DFT results

* Sr3GaN3 (P21/c), (100) surface: the study of adsorption in HSE06+D4 (starting from r2SCAN+rVV10's structures) ΔE_O* (HSE06+D4) 0.54 eV, ΔE_S* (HSE06+D4) -1.48 eV, HSE06+D4 adsorption energy difference (O minus S) 2.02 eV
* Ta2Ru3Zn2 (I4/mmm), (001) surface: the study of adsorption in HSE06+D4 (starting from r2SCAN's structures) ΔE_O* (HSE06+D4) 0.84 eV
* HgCd₂ZnTe₄ (112) (P-4m2): the study of adsorption in HSE06+D4 (starting from r2SCAN+rVV10's structures) ΔE_O* (HSE06+D4) 1.51 eV, ΔE_S* (HSE06+D4) -0.47 eV, HSE06+D4 adsorption energy difference (O minus S) 1.98 eV
* TaAg₆Al₂ (109) (I4/mmm): the study of adsorption in HSE06+D4 (starting from r2SCAN's structures) ΔE_O* (HSE06+D4) -1.93 eV
* Cu₇Au₅ (001) (C2/m): the study of adsorption in HSE06+D4 (starting from r2SCAN's structures) ΔE_O* (HSE06+D4) 1.88 eV, adsorption energy E_ads of OH calculated using HSE06 with the D4 dispersion correction 0.52 eV, oxygen adsorption energy minus OH adsorption energy from HSE06 with the D4 dispersion correction 1.36 eV
* chalcopyrite CdSiAs2 (I-42d), (110) surface: the study of adsorption in HSE06+D4 (starting from r2SCAN's structures) ΔE_O* (HSE06+D4) 0.10 eV, ΔE_S* (HSE06+D4) -0.37 eV, HSE06+D4 adsorption energy difference (O minus S) 0.47 eV